Computed values

- ZrNBr, ultrathin sheet, -1% equibiaxial in-plane strain: RPBE conduction-band effective mass 0.57 mₑ
- L21 AlFeCo2: PW91 (remark: doubtful) mean density of states in a window of roughly ±0.2 eV centred on E_F 0.252 states/eV per atom, spin polarization near E_F 71.31 %
- CaGa2As2 (R-3m), +2% uniaxial strain along [11-20]: PBE V/N 24.0 Å³ per atom
- W7Ta (No. 10), under uniaxial strain of -1.5% in the [001] direction: PBEsol mean density of states in a window of roughly ±0.2 eV centred on E_F 0.400 states/eV per atom, elastic strain energy 5.088 meV/atom, longitudinal stress in uniaxial tension (+) or compression (−) -6.162 GPa
- ZnInGaTe4 (C2), -1.5% biaxial strain in the (001) plane: r2SCAN V/N 31.6 Å³ per atom
- ordered W0.5Mo0.5O3 (No. 103): HSE06@PBE calculated minimum direct energy gap 2.464 eV
- PtSe2, ultrathin sheet, in the unit cell of ZrSe2: HSEsol calculated band-gap energy 1.98 eV
- CdBeNCl (No. 156), under 20 GPa: HSE06@PBE calculated band-gap energy 1.68 eV
- ordered Ga0.5Al0.5N (No. 156): PBE calculated band-gap energy 2.89 eV
- AgMn3N (No. 115), biaxially strained by +2% in the (001) plane, cell otherwise fixed: PBEsol (remark: doubtful) elastic strain energy 8.570 meV/atom
- FeCuSe2 (No. 156): PBEsol mean density of states in a window of roughly ±0.2 eV centred on E_F 1.044 states/eV per atom, ⟨v_F⟩ 1.954 10⁵ m/s, spin polarization near E_F -36.37 %, largest on-site spin moment 3.046 Bohr magnetons
- ordered Mg0.5Cd0.5Se (No. 122): PBEsol volumetric mass density 4.507 g/cc, mean distance to the closest neighbouring atom 2.586 angstrom, a 6.001 angstrom, lattice parameter c 12.06 angstrom, average Se-site bond length (4 nearest neighbors) 2.603 angstrom
- LaB6 (No. 221): PBEsol mean density of states in a window of roughly ±0.2 eV centred on E_F 0.129 states/eV per atom
- ordered Sb2Se1.5Te1.5 (No. 2), (001) in-plane biaxial strain of +1%: r2SCAN+D3(BJ) longest Se bond length in the first coordination shell 3.147 angstrom, strain component in the direction normal to (001) -1.025 %
- CdPb3Se4 (No. 12), (100) in-plane biaxial strain of -1.5%: PBE directionally averaged hole effective mass (harmonic mean) 0.246 mₑ, elastic strain energy 2.876 meV/atom, direction-averaged in-plane stress σ_ip (positive for tension) -1.089 GPa
- GeSn2C3 (P3m1), at 8 GPa: LDA V/N 13.3 Å³ per atom